First-principles data

Q: What does r2SCAN give for the (1 1 0) face of Zn4P6N12Te (I-43m, #217) (half a layer of P termination above 2 N, from the bulk band edges)?
A: The electron affinity χ is 2.16 eV.

Task: estimate the r2SCAN result for the (0 0 1) face of Ag2BeSnS4 (I-42m, #121) (half a layer of Ag termination above 2 S, from the bulk band edges).
Answer: electron affinity χ 4.03 eV

Q: What does r2SCAN give for the (1 0 1) face of HfTi2Pd4Sb4 (I-42m, #121) (Pd termination above TiSb, from the bulk band edges)?
A: The electron affinity χ is 3.66 eV.

Task: estimate the r2SCAN result for the (1 0 0) face of BaZnPF (P4/nmm, #129) (BaZnPF termination above BaZnPF, from the bulk band edges).
Answer: electron affinity χ 2.87 eV

Task: estimate the HSE06 result for the (3 1 -1) face of Sr2Mn2SnO8 (C2/m, #12) (2 O termination above Mn, from the bulk band edges).
Answer: electron affinity χ 3.34 eV

Q: What does HSE06 give for the (010) surface of YPO4 (P21/c) (ending in half a plane of O over O, from the bulk band edges)?
A: The electron affinity χ is 0.98 eV.

Task: estimate the HSE06 result for the (0 0 1) face of BaBi2Se4 (Cmcm, #63) (Se termination above Bi, from the bulk band edges).
Answer: electron affinity χ 4.67 eV

Task: estimate the r²SCAN+rVV10 result for the (210) surface of rock-salt BaSe (Fm-3m) (ending in half a plane of BaSe over BaSe, from the bulk band edges).
Answer: electron affinity χ 2.30 eV
Experiment gives BaSe (cubic, Fm-3m) an electron affinity of 0.95 eV (298 K).

Q: What does HSE06 give for the (10-1) surface of C5H10CuO6 (P21) (ending in H (out of H3O4) over H2O4 (out of H3O4) and H, from the bulk band edges)?
A: The electron affinity χ is 2.91 eV.

Q: What does HSE06 give for the (10-14) face of rhombohedral Fe2(SO4)3 (O termination above Fe2O3, from the bulk band edges)?
A: The electron affinity χ is 5.30 eV.

Q: What does r²SCAN+rVV10 give for the (1 3 0) face of Al2Te2Se (Imm2, #44) (Al termination above Te, from the bulk band edges)?
A: The electron affinity χ is 4.27 eV.

Task: estimate the HSE06 result for the (110) surface of NiO (Fm-3m) (ending in NiO over NiO, from the bulk band edges).
Answer: electron affinity χ 1.67 eV
Experimentally, NiO (Fm-3m) has an electron affinity of 1.8 eV.

Task: estimate the HSE06 result for the (010) surface of La2SnS5 (Pbam) (ending in half a plane of SnS over S, from the bulk band edges).
Answer: electron affinity χ 4.81 eV

Q: What does HSE06 give for the (10-10) face of hexagonal K2MnF6 (half a layer of K termination above F, from the bulk band edges)?
A: The electron affinity χ is 3.29 eV.

Task: estimate the HSE06 result for the (0 0 1) face of Cd3ZnTe4 (I-42m, #121) (half a layer of Cd termination above 2 Te, from the bulk band edges).
Answer: electron affinity χ 3.75 eV

Task: estimate the HSE06 result for the (10-11) face of Y2(CN2)3 (R-3c, #167) (CN2 termination above N, from the bulk band edges).
Answer: electron affinity χ 2.27 eV